rhodium interstitial in amorphous MgAl2O4 (E_F = E_CBM − E_g/2) was studied in DFT-r2SCAN (remark: not checked against measurements; a learned potential made the glass), where its thermodynamically stable charge state equals 1 e.

Interstitial Pd in cristobalite-like GeSe2 (I-42d) was studied in DD-RSH-CAM, where its Pd–Se nearest-neighbour bond length for charge +1 equals 2.55 Å and its Pd–Se nearest-neighbour bond length for charge 0 equals 2.37 Å.

Intact adsorbed BCl3 on AlN(10-10), with one NH2 on each top Al and one H on each top N (coverage 1.08 per nm²) was studied in r²SCAN on r²SCAN+rVV10 geometries, where its adsorbate-induced vacuum level shift relative to the adsorbate-free surface equals 1.53 eV.

N2H4* dissociation to 2 NH2* on the Rh(211) surface covered with 2.8 CH2CHCH2 per nm² (A = 1.07 nm²) was studied in RPBE//rev-vdW-DF2, where its forward activation barrier from the adsorbed reactant equals 0.41 eV, its E_a of the reverse step, with the products adsorbed apart as the reference equals 1.79 eV and its difference in gas-referenced transition-state energy between the covered and clean surfaces (covered − clean) equals 0.94 eV.

Within LAK on r²SCAN geometries, an O atom (bonded to 2 Ga and 1 Zn; 2.86 Å from the defect) at interstitial H (charge -1; as H on metal; nearest metals Ga at 1.5 Å, Ga at 2.6 Å, Ga at 2.8 Å, Ga at 3.1 Å and Zn at 3.1 Å) in amorphous Ga-Zn oxide (Ga:Zn = 2:1) (remark: such values missed their lab check; a learned potential made the glass; usually not the lowest form at this charge; includes a lasting rearrangement of the glass) is found to have an electric quadrupole coupling constant C_Q of the O-17 nucleus of 4.47 MHz.

Within DFT-HSE06, a complex of a Si-for-Zr substitution and an O vacancy in monoclinic zirconia (charge -1, spin 1/2, on the O site with 3 Zr at a mean 2.09 Å, about C1 symmetry, nucleus: Zr with 6 O at 2.03 to 2.20 Å, 3.45 Å from the atom with the most spin) (remark: the isotropic part is numerically unsure by about 3 MHz; the isotropic part lacks core polarization) is found to have an isotropic component of the ⁹¹Zr hyperfine tensor of -10.3 MHz.

Within r²SCAN on r²SCAN+rVV10 geometries, a C atom (in C6H15InN; bonded to 3 H and In) of the adsorbed product of the step O-H* + InMe2(dmp) → O-InMe(dmp)* + CH4 (dmp = 3-dimethylaminopropyl) on hydroxylated wurtzite ZnO(0001) (5.6 bridging OH/nm²) (coverage 0.92 × 10¹⁴ cm⁻²) (remark: the slab has an unscreened polarization field; the product may have lower forms) is found to have a ground-state q_Bader(C) of -0.35 e, a q_Bader(C) with the core hole (hole charge included) of -1.17 e and an increase in the adsorbate's Bader electron population with the core hole (an overestimate of the charge transfer) of 0.17.

the gas-phase silylation reaction RhCl(PF3)2 + SiH2Cl2 → Rh(SiHCl2)(PF3)2 + HCl was studied in transition-state theory with Eckart tunneling on PBE0-D3(BJ)//ωB97X-D3(BJ) (remark: not checked against measurements; overstated, as the saddle lies below the reactants), where its log₁₀[k_∞(100 °C)/(cm³ molec⁻¹ s⁻¹)] equals -12.7.

Within transition-state theory on RPBE//r²SCAN+rVV10, the reaction CH3* + H* → CH4(g) (recombinative desorption) at neighbouring atoms of two dimers in one row (Ge-CH3 and Sn-H) on otherwise uncovered germanium (001) surface with 2×1 periodicity (surface supercell of 2.56 nm²) (remark: r2SCAN+rVV10 missed its lab check on barriers) is found to have a lg(k/s⁻¹) at 300 °C of -5.4, a lg(k/s⁻¹) at 400 °C of -2.7 and a lg(k/s⁻¹) at 500 °C of -0.6.

Within HISS + transition-state theory with a kT/h prefactor, a Si dangling bond (backed by two Si and one Ge, a model of the Pb1 centre) near the interface of SiO2/Si0.75Ge0.25(001) interface with the Si0.75Ge0.25 strained to Si (1.0 Å into the Si0.75Ge0.25 from interface 1, total charge 0, reaction: Si-H + HCl → Si-Cl + H2) (remark: one path at one site in one model; not checked against measurements) is found to have a log10 k_f (k_f in s⁻¹, ZPE-corrected) at 125 °C of -3.6, a log10 k_f (k_f in s⁻¹, ZPE-corrected) at 400 °C of 3.4, a zero-point-corrected log10 of the reverse reaction rate in s⁻¹ at 125 °C of 0.1 and a zero-point-corrected log10 of the reverse reaction rate in s⁻¹ at 400 °C of 5.6.

Within HSE06-D3(BJ)//r²SCAN+rVV10 with a ωB97M-V cluster correction, the reaction O-H* + O-Mg(C5H5)* → (O)2Mg* + CpH (later ligand exchange; following O-H* + MgCp2 → O-Mg(C5H5)* + CpH; the grafted Mg is bonded to one O and one OH of the surface) on (101)-oriented alpha-cristobalite SiO2 with a silanol number of 4.9 OH/nm2 (all single silanols) (simulation cell of area 1.63 nm²) (remark: r2SCAN+rVV10 missed its lab check on barriers; a lower path may exist; may be largely strain) is found to have an activation energy of 0.43 eV, an activation barrier for the reverse reaction, starting from the adsorbed products of 0.62 eV and an overall energy barrier including desorption (largest rise from any state to a subsequent one) of 0.93 eV.

Within DFT-r2SCAN, diffusion of interstitial Ga in rhombohedral lanthanum aluminate (R-3c) (path: the lowest for long-range travel along one line, charge +3) (remark: rough, as the host's stress is far from linear; a rival form or path lies close; not checked against measurements) is found to have a diffusion barrier at -1.5% volume change under isotropic (hydrostatic) strain of 0.788 eV, a diffusion barrier at +1.5% volume change under isotropic (hydrostatic) strain of 0.572 eV and a hopping barrier for (001) biaxial strain of +2% of 0.202 eV.

An O atom (bonded to 1 Ga and 3 Zn at 1.84 to 2.13 Å) in amorphous gallium zinc oxide with an atomic Ga:Zn ratio of 1:2 (defect-free, melt-quenched sample 6) was studied in DFT-r2SCAN (remark: such values missed their lab check; a learned potential made the glass; the sign means little, as η is near 1), where its electric quadrupole coupling constant C_Q of the O-17 nucleus equals 2.19 MHz and its asymmetry parameter η of the electric field gradient tensor equals 0.90.

tetragonal P42/nmc HfO2 with Y and V substituting 3.12% and 3.12% of the cations, respectively (fully relaxed, single Hf30YVO64 SQS) was studied in DFT (LDA) (remark: not checked against measurements; the tetragonal cell is distorted, and is tetragonal only on average; the cell is held, and may deform if free), where its orientationally averaged ε_∞ equals 5.23.

A complex of a substitutional Se atom and an interstitial F atom in c-silicon (overall spin moment 0 μB when the defect charge is +1, 1 μB when it is 0) was studied in DFT-r2SCAN (remark: it has rearranged away from the named sites; depends on the cell's size; this method missed its lab check), where its transition level ε(1+/0) measured from the VBM equals 0.73 eV and its transition level ε(1+/0) measured down from the CBM equals 0.05 eV.

Pd on C's site in 4H-SiC (P63mc) (4H polytype, hexagonal (h) C site, neutral, 1e20 defects/cm³, averaged over directions) was studied in r²SCAN + T-matrix and Boltzmann transport (remark: this method missed its lab check), where its κ_ph at 300 K for a 20 nm phonon-boundary scattering length equals 23.4 W m-1 K-1, its κ_ph at 300 K for a 100 nm phonon-boundary scattering length equals 45.9 W m-1 K-1 and its κ_ph at 300 K for a 1000 nm phonon-boundary scattering length equals 70.2 W m-1 K-1.